{"compound": "AgPt2Ti", "space_group": "I4/mmm, no. 139", "method": "DFT-r2SCAN", "electron-phonon resistivity at 300 K [μΩ-cm]": 10}
{"compound": "AuNiTi2", "space_group": "P4mm, no. 99", "method": "DFT-r2SCAN", "electron-phonon resistivity at 300 K [μΩ-cm]": 24}
{"compound": "SrYIr4", "space_group": "F-43m", "system": "on the lattice of CaYIr4", "method": "DFT-r2SCAN", "remark": "doubtful", "electron-phonon resistivity at 300 K [μΩ-cm]": 141}
{"compound": "N2ScTi", "space_group": "R-3m, no. 166", "method": "DFT-PBEsol", "electron-phonon resistivity at 300 K [μΩ-cm]": 13}